Computed values

| crystal | space group | functional | result |
|---|---|---|---|
| monoclinic trimagnesium diarsenide (Mg$_3$As$_2$) | C2/m, #12 | PET-OMAD-S (machine-learned potential) | Hill shear modulus 24.48 GPa; modulus of elasticity (Hill average) 63.80 GPa; highest Gamma-point phonon wavenumber of the calculated cell 343.9 cm⁻¹; Poisson's ratio (Voigt–Reuss–Hill average) 0.303; longitudinal sound speed in the polycrystalline material 4.959 km s⁻¹; polycrystalline transverse sound velocity 2.635 km s⁻¹ |
| tetragonal TiAlCu$_2$ | P4mm, #99 | EAM (force field) | Hill shear modulus 25.40 GPa; modulus of elasticity (Hill average) 69.37 GPa; single-crystal elastic constant C11 115.8 GPa; single-crystal elastic constant C12 66.57 GPa; single-crystal elastic constant C13 82.83 GPa; single-crystal elastic constant C33 86.20 GPa |
| hexagonal NbTiN$_2$ | P$\bar{6}$m2, #187 | MACE-MPA-0 (machine-learned potential) | Hill shear modulus 176.2 GPa; modulus of elasticity (Hill average) 439.4 GPa; single-crystal elastic constant C11 561.0 GPa; single-crystal elastic constant C12 160.3 GPa; single-crystal elastic constant C13 162.3 GPa; single-crystal elastic constant C33 512.2 GPa |
| monoclinic WMo$_3$ | P2/m, #10 | SevenNet-l3i5 (machine-learned potential) | Hill shear modulus 53.67 GPa; modulus of elasticity (Hill average) 151.3 GPa; Poisson's ratio (Voigt–Reuss–Hill average) 0.410; longitudinal sound speed in the polycrystalline material 5.361 km s⁻¹; polycrystalline transverse sound velocity 2.095 km s⁻¹; Θ$_D$ (elastic) 280.5 K |